Simulation summary

A complex of H in an interstitial position and an Al-for-Zr substitution (Hᵢ–Al_{Zr}) in monoclinic ordered Hf₀.₅Zr₀.₅O₂ in Pc (an ordered alloy, in its lowest form at each charge) was studied in DD-r²SCAN (remark: not checked against measurements), where its charge-state -2 relaxation volume, Fermi level pinned to the valence band edge equals 1.1 Å3, its relaxation volume for q = -2, E_F at the CBM equals -3.2 Å3, its sensitivity of the defect formation energy to biaxial tensile strain in the (001) plane, charge state -2, electron chemical potential at the VBM equals 56 meV/% and its formation energy change per unit tensile strain under [100] uniaxial stress, q = -2, E_F at the valence band maximum equals 18 meV/%. Within DFT-HSE06, a complex of H in an interstitial position and an O-for-P substitution (Hᵢ–O_{P}) in zinc-blende InP in F4̄3m (in its lowest form at each charge) is found to have a charge-state +2 relaxation volume, Fermi level pinned to the valence band edge of 12.9 Å3, a relaxation volume for q = +2, E_F at the CBM of 41.3 Å3, a (dE_f/dε_∥)_min over orientations, (001) biaxial strain, tension positive, q = +2, E_F = E_VBM of -70 meV/%, a maximum dE_f/dε over defect orientations for biaxial tensile strain in the (001) plane, q = +2, E_F at the VBM of -16 meV/%, a strain sensitivity of the defect formation energy under [110] uniaxial tensile stress, signed minimum over orientations (q = +2, Fermi level at VBM) of -38 meV/% and a strain coefficient of the formation energy (tension positive) for uniaxial loading along [110] with free lateral relaxation, most positive over orientations, charge +2, Fermi level at E_V of 17 meV/%. Sb on Al's site at the intrinsic stacking fault on (111) in AlP in F-43m (charge 0) was studied in r²SCAN (VASP), where its defect relaxation volume away from the fault, in the bulk-like region equals 16.4 Å3. Interstitial H in 3C-SiC in F-43m (in the lowest form on its migration path) was studied in DFT-HSE06 (remark: not checked against measurements), where its charge-state +1 relaxation volume, Fermi level pinned to the valence band edge equals 1.8 Å3 and its relaxation volume for q = +1, E_F at the CBM equals 1.4 Å3. Within DFT-r2SCAN, S on N's site in rock-salt ZrN in Fm-3m (remark: not checked against measurements) is found to have a trace of the relaxation volume tensor of 11.3 Å3, a slope of the defect formation energy versus biaxial strain in the (001) plane (tensile positive) of -292 meV/% and a formation energy change per unit tensile strain under [100] uniaxial stress of -121 meV/%. Substitutional Ni (Ni_{Rh}) in fcc Rh was studied in DFT-r2SCAN (remark: the same calculation in PBEsol missed its lab check), where its trace of the relaxation volume tensor equals -2.3 Å3, its slope of the defect formation energy versus biaxial strain in the (111) plane (tensile positive) equals 59 meV/% and its formation energy change per unit tensile strain under [100] uniaxial stress equals 16 meV/%. Within DFT-HSE06, an O-for-P substitution (O_{P}) in cubic GaP (in its lowest form at each charge) (remark: not checked against measurements) is found to have a defect relaxation volume for q = 0 of -12.7 Å3, a formation energy sensitivity to equibiaxial tensile strain in the (001) plane for the defect with charge 0, ∂E_form/∂ε of 79 meV/%, a strain sensitivity of the defect formation energy under [110] uniaxial tensile stress, signed minimum over orientations (q = 0) of 2 meV/% and a highest slope of formation energy vs. tensile strain among defect orientations, uniaxial stress along [110], charge 0 of 75 meV/%. Interstitial H next to interstitial H in hexagonal La2O3 in P-3m1 (in its lowest form at each charge) was studied in DFT-HSE06 (remark: not checked against measurements), where its charge-state +2 relaxation volume, Fermi level pinned to the valence band edge equals 17.9 Å3, its relaxation volume for q = +2, E_F at the CBM equals 19.6 Å3, its sensitivity of the defect formation energy to biaxial tensile strain in the (001) plane, charge state +2, electron chemical potential at the VBM equals -72 meV/%, its strain sensitivity of the defect formation energy under [100] uniaxial tensile stress, signed minimum over orientations (q = +2, Fermi level at VBM) equals -19 meV/% and its strain coefficient of the formation energy (tension positive) for uniaxial loading along [100] with free lateral relaxation, most positive over orientations, charge +2, Fermi level at E_V equals 2 meV/%.